Calculated properties

Compound; Space group; System; Method; Remark; Result
NiSi2; -; open step along [11-2] on the (111) surface, cubic fluorite, unreconstructed, terrace termination: full Si-Ni-Si layer, step height: one layer, vicinal plane: (375), terrace width: 9.5 Å, edge: lowest in PBEsol energy at midpoint μ, least coordinated edge atom: Si (CN 5), Si excess over bulk and terraces: 1 per period; RPBE on rescaled PBEsol geometries; such dipoles came out smaller than the few measured ones; step dipole moment per period (positive if it lowers the work function) -0.250 D
N/β-Si3N4(0001) (single adatom, clean surface); -; -; HSE06+D3(BJ)//r2SCAN+rVV10; "not checked against measurements; the surface is metastable, as it has a lower form"; adsorption energy from the free atom (negative if bound) -3.521 eV
complex of one oxygen vacancy and 2 hydrogen atoms near the interface of amorphous SiO2 on single-layer MoS2; -; z = 1.8 Å into amorphous SiO2, with z = 0 at interface 1; HSE06+D3(BJ); "one site in one model; one charge is only metastable; the passivant doesn't stay bonded at the defect; this method missed its lab check"; transition level above valence band of monolayer MoS2 (+2/0) -0.97 eV
bare Pt(111) substrate; -; ordered monolayer of the sulfonic acid C4H10O3S (R-SO3H → RSO3* + ½ H2, R = butyl), surface density 3.75 molecules per nm², 1 in each cell; rev-vdW-DF2; this kind of calculation missed its lab check; monolayer thickness (from the uncoated surface's top atom to the molecules', not counting H) 6.5 Å
a-HfSiO4; -; reaction Hf-O + H2S → Hf-SH + H-O of one molecule with one Hf-O bond, breaking one 2.09 Å bond, chosen for its low saddle-point energy, between an attacked Hf with 6 O ligands and a leaving O linking 3 Hf at 97° and 151° to the bond; rev-vdW-DF2 on r2SCAN+rVV10 geometries; "not checked against measurements; a learned potential made the glass; the search is unsure in glasses with a metal"; energy of the molecule beside the bond before it reacts (relative to the free gas and the empty glass) -0.85 eV
amorphous indium gallium zinc oxide with an atomic ratio of In:Ga:Zn = 1:2:1; -; "O atom (bonded to 1 In, 1 Ga and 1 Zn; to 2 In, 1 Ga and 1 Zn without the defect; 2.78 Å from the defect) at interstitial H (charge -1; as H on metal; nearest metals Zn at 1.6 Å, Ga at 1.8 Å, Ga at 2.6 Å, Ga at 3.2 Å and In at 3.2 Å)"; r2SCAN meta-GGA; "not checked against measurements; a learned potential made the glass; usually not the lowest form at this charge; includes a lasting rearrangement of the glass; without the cell's charged background, about 0.2 eV higher per unit of positive charge; with the core hole its sign may differ"; "initial-state O 1s binding-energy shift (relative to its element's mean in the defect-free film) -0.39 eV; initial-state O 1s binding-energy shift (relative to the same atom without the defect) -0.25 eV"
amorphous In-Ga mixed oxide with a molar In-to-Ga ratio of 1:2; -; "Ga atom (neighbours O at 1.91, 1.93, 1.94, 2.03, 2.09 and 2.20 Å; nearest metal Ga at 2.78 Å; 3.76 Å from the defect) at an O vacancy (charge +2; the missing O was bonded to 3 Ga; nearest metals Ga at 1.9 Å, Ga at 2.2 Å, Ga at 2.6 Å, In at 2.8 Å and Ga at 3.1 Å)"; HSE06 ΔSCF on r2SCAN geometries; "not checked against measurements; a learned potential made the glass; includes a lasting rearrangement of the glass; without the cell's charged background, about 0.2 eV higher per unit of positive charge"; core-level Ga 2p binding-energy shift (relative to its element's mean in the defect-free film) -0.10 eV
baddeleyite (ZrO2); -; Ca atom occupying a Zr lattice site, charge -1, spin 1/2, about C1 symmetry, nucleus: Zr with 7 O at 2.03 to 2.31 Å, 4.55 Å from the atom with the most spin; r2SCAN on HSE06 geometries; this charge is never the stable one; "quadrupole coupling eQVzz/h of ⁹¹Zr -24.4 MHz; net spin on the atom (in its Voronoi cell) -0.001 electrons"
amorphous Ga2O3; -; "Ga atom (bonded to 6 O; to 5 O without the defect; 2.70 Å from the defect) at interstitial H (charge -1; as a hydroxyl; nearest metals Ga at 2.4 Å, Ga at 2.5 Å, Ga at 2.7 Å, Ga at 3.3 Å and Ga at 3.3 Å)"; LAK on r2SCAN geometries; "such values missed their lab check; a learned potential made the glass; metals trap two of the electrons; includes a lasting rearrangement of the glass"; quadrupole coupling C_Q of ⁷¹Ga -6.0 MHz
GaAs; F-43m; Sb on As's site at the As core of the 30° Shockley partial, Burgers vector 1/6⟨112⟩, line along ⟨110⟩, glide plane (111), core structure: glide set, with its core atoms paired along the line, one defect per 16.0 Å of line; HSE06 on r2SCAN geometries; the same calculation in r2SCAN missed its lab check in Si; "binding energy to the dislocation (positive if they attract, Fermi level 0.12 eV above the valence band) 0.24 eV; binding energy to the dislocation (positive if they attract, Fermi level 0.93 eV above the valence band) 0.24 eV"
adsorbate-free Ir(111); -; "surface Ir atom (bonded to 9 Ir, and to N of the adsorbate; 0.1 Å above the adsorbate-free surface's top heavy atom; one of 3 alike) beside intact adsorbed W(NtBu)2(NMe2)2, areal coverage of 0.63 per square nanometer"; r2SCAN+rVV10; -; "shortest bond length Ir-Ir 2.71 Å; longest bond length Ir-Ir 2.83 Å; bond length Ir-N (to the adsorbate) 2.13 Å"
zinc-blende CdS; F-43m; Rh atom occupying a Cd lattice site; HSE06 hybrid DFT; -; emission width at 300 K (electron capture at charge +1) 0.39 eV
GaN; -; Re atom occupying a Ga lattice site, charge 0, atom: N with 3 Ga at 1.94 to 1.95 Å and 1 Re at 2.00 Å, 2.0 Å from the defect; r2SCAN meta-GGA; -; "Bader charge of N (ground state) -1.52 e; change in the Bader charge of N (from the perfect crystal) 0.09 e"
W(110)/monoclinic HfO2(010)/W(110) with an excess of 5.6 O atoms nm⁻²; -; "W atom (bonded to 1 H at 1.87 Å and 10 W at 2.61 to 3.27 Å; bonded to the added H; in the electrode's outer plane) at H on O's site (1.8 Å into the monoclinic HfO2(010) from the electrode's outer plane) in a stack"; LAK ΔSCF on r2SCAN geometries; "atoms' shifts narrowly missed their lab check; one small model of the interface; includes a wider rearrangement of the stack"; "core-level W 4f7/2 binding energy (from the Fermi level, calibrated to one measured line) 30.75 eV; core-level W 4f binding-energy shift (relative to the mean line inside the electrode without the defect) -0.41 eV"
wurtzite ZnO; P63mc; Sc on Zn's site next to a vacancy of Zn, in the lowest form on its migration path; r2SCAN meta-GGA; "a rival form or path lies close; not checked against measurements"; "lowest principal value of the elastic dipole (positive if it expands the crystal) (charge -1, Fermi level at the valence band top) -5.7 eV; middle principal value of the elastic dipole (positive if it expands the crystal) (charge -1, Fermi level at the valence band top) 2.6 eV; highest principal value of the elastic dipole (positive if it expands the crystal) (charge -1, Fermi level at the valence band top) 3.3 eV"
Ru(0001) with one fcc-bound H atom per top-layer Ru atom; -; "C atom (in C16H41HfN4, which has no bond to the surface; bonded to 2 H, N and C; C-N 1.50 Å, C-C 1.52 Å; one of 3 alike) of reacted Hf(NEt2)4 (turned into C16H41HfN4 (with H from the slab, with no bond to the surface)), areal coverage of 0.63 per square nanometer"; RPBE ΔSCF on r2SCAN+rVV10 geometries; "its lab check passed, but had no case like this; other products may be lower; the hole is probably overscreened in this small cell"; core-level C 1s binding energy (from the Fermi level, calibrated to one measured line) 286.96 eV